| Formula | Space group | Case | Theory | Remark | Result |
|---|---|---|---|---|---|
| Ag3Al | Pmmn | - | LDA | - | DOS within ~0.2 eV of E_F 0.305 states/eV per atom |
| FeSb2 | Pnnm | (010) surface, d_slab = 12.9 Å | r²SCAN | doubtful | DOS within ~0.2 eV of E_F 0.241 states/eV per atom |
| PdPtSi2 | Pmn21 | (100) surface, 5.4 Å film | r²SCAN | - | DOS within ~0.2 eV of E_F 0.384 states/eV per atom |
| fluorite-type PtAl2 | - | (111) surface, d_slab = 6.8 Å | PBE | - | DOS within ~0.2 eV of E_F 0.465 states/eV per atom |
| ordered Hf0.75Ti0.25C | P4/mmm | (110) surface, d_slab = 4.5 Å | PBEsol | doubtful | DOS within ~0.2 eV of E_F 0.107 states/eV per atom |
| L12 Pt3Zn | Pm-3m | - | r²SCAN | - | DOS within ~0.2 eV of E_F 0.784 states/eV per atom; avg. Fermi velocity v_F 4.846 10⁵ m/s |
| Ag | - | (10-10)-oriented film, ca. 10 Å thick | PBE | - | DOS within ~0.2 eV of E_F 0.288 states/eV per atom |
| PtNiGe2 | P21/c | (010) surface, 11.9 Å film | r²SCAN | - | DOS within ~0.2 eV of E_F 0.327 states/eV per atom |